r²SCAN+rVV10 predicts that monoclinic Pa2Br5 (P2_1/m) has an electron mass within layers of 13 m_e, an electron density of states mass of 14 m_e, an effective density of conduction states at 300 K of 1.3e+21 per cm³, a distance to the next conduction band of its spin of 0.00 eV, a hole mass of 7.5 m_e and a hole mass within layers of 5.8 m_e.

r2SCAN meta-GGA gives NbPdSn (P63/mmc) a formation energy of -0.29 eV per atom.

r2SCAN meta-GGA predicts that monoclinic Zr4C2O (C2/m) has a mean interband ε2 from 800 to 2500 nm of 22.

r²SCAN+rVV10 gives monoclinic KTl2RhCl6 (P2_1/c) a formation energy of -1.32 eV per atom.

r2SCAN meta-GGA predicts that orthorhombic YNiGe (Pnma) has a shear modulus of 63.4 GPa, a Young's modulus of 160 GPa, a Poisson ratio of 0.26, a density of 6.91 g/cm³, a hydrostatic bulk modulus of 111 GPa and a universal anisotropy index of 0.23.

r²SCAN+rVV10 gives chalcopyrite CdSnP2 a gap slope with pressure of 72.2 meV/GPa, a calculated gap slope with log volume of -4.88 eV, a calculated least direct gap slope with log volume of -4.88 eV and a hydrostatic bulk modulus of 67.6 GPa. When CdSnP2 (I-42d) is measured, the pressure slope of the gap is 73 meV/GPa (300 K, absorption).

r2SCAN meta-GGA gives tetragonal Ca2Pt4CuP3 (P-4m2) a resistivity times mean free path along worst axis of 28.1 ×10⁻¹⁶ Ω m².

r2SCAN meta-GGA predicts that orthorhombic Y6Zn2In (Immm) has an interband ε2 (0.5 eV) of 67, an interband ε2 (0.75 eV) of 43, an interband ε2 (1 eV) of 33, an interband ε2 (1.25 eV) of 31, an interband ε2 (1.5 eV) of 27 and an interband ε2 (2 eV) of 13.

r2SCAN meta-GGA gives monoclinic CaLaPuN3 (P2_1/m) a magnetisation of 0.48 T.

r2SCAN meta-GGA gives cubic ScAg2Zn (Fm-3m) a volume of 17.4 Å³ per atom.

r2SCAN meta-GGA predicts that monoclinic Ta2V4Au3C3 (C2/c) has a plasma frequency of 3.65 eV, a rms Fermi velocity of 3.19 ×10⁵ m/s, a resistivity times mean free path of 12.8 ×10⁻¹⁶ Ω m², a lowest plasma frequency of 2.76 eV, a highest plasma frequency of 4.05 eV and a resistivity times mean free path along best axis of 10.6 ×10⁻¹⁶ Ω m².

r2SCAN meta-GGA gives monoclinic RuIr5B4 (C2/m) a resistivity times mean free path along worst axis of 11.3 ×10⁻¹⁶ Ω m².

r²SCAN+rVV10 gives triclinic C14H8CuN6O2 (P-1) a gap slope with pressure of -66.5 meV/GPa, a calculated gap slope with log volume of 0.98 eV, a calculated least direct gap slope with log volume of 0.99 eV and a hydrostatic bulk modulus of 14.8 GPa.

r2SCAN meta-GGA predicts that triclinic Li8OsO6 (P-1) has a formation energy of -1.83 eV per atom.

r2SCAN meta-GGA gives EuCrPoO6 (P-31c) a volume of 13.4 Å³ per atom.

r²SCAN shifted to the HSE06 gap predicts that tetragonal TbBi2O4Cl (P4/mmm) has a refractive index at 589 nm (across c) of 2.33 and a refractive index at 589 nm (along c) of 2.25.

r²SCAN+rVV10 predicts that orthorhombic Sr5Si2I2 (Cmce) has a field gradient Vzz (Si) of -2.08 ×10²¹ V/m², a field gradient's asymmetry (Si) of 0.89, a field gradient Vzz (I) of -5.14 ×10²¹ V/m², a field gradient's asymmetry (I) of 0.59, a quadrupole coupling size (I) of 85.5 MHz and a highest NQR line (I) of 24.2 MHz.

r2SCAN meta-GGA predicts that triclinic ordered In0.8Ga0.2 (P-1) has an elastic constant (C11) of 45.0 GPa, an elastic constant (C12) of 40.9 GPa, an elastic constant (C13) of 36.0 GPa, an elastic constant (C22) of 50.7 GPa, an elastic constant (C23) of 37.5 GPa and an elastic constant (C33) of 49.1 GPa.

r²SCAN+rVV10 gives CsAgYCl5 (C2/c) an energy above hull of 59 meV/atom, a cohesive energy of 3.96 eV/atom and a density of 3.38 g/cm³.

r2SCAN meta-GGA gives Ta4Nb2C5 (C2/m) an electrons per atom (filled shells, Ta 5d) of 3.8, an electrons per atom (filled shells, Nb 4d) of 4.0, a band centre from the Fermi level (filled shells, Nb 4d) of -4.35 eV, an electrons per atom (filled shells, C 2p) of 3.3 and a band centre from the Fermi level (filled shells, C 2p) of -5.11 eV.

r2SCAN meta-GGA predicts that rhombohedral ScNbMn4 (R3m) has a shear modulus of 77.6 GPa, a Young's modulus of 168 GPa, a Poisson ratio of 0.08, a density of 6.33 g/cm³, a hydrostatic bulk modulus of 67.5 GPa and a universal anisotropy index of 0.13.

r2SCAN meta-GGA predicts that orthorhombic LaNiOs (Imma) has a field gradient Vzz (La) of -6.40 ×10²¹ V/m², a field gradient's asymmetry (La) of 0.76, a quadrupole coupling size (La) of 31.9 MHz, a highest NQR line (La) of 6.41 MHz, a field gradient Vzz (Ni) of -4.06 ×10²¹ V/m² and a field gradient's asymmetry (Ni) of 0.39.

r2SCAN meta-GGA gives hexagonal LuCuIn (P-62m) a mean Bader charge (Lu) of 1.56 e, a mean Bader charge (Cu) of -1.08 e and a mean Bader charge (In) of -0.48 e.

r2SCAN meta-GGA gives tetragonal CeIr2Si2 (P4/nmm) a states at Fermi level with spin-orbit coupling of 0.57 per eV per atom.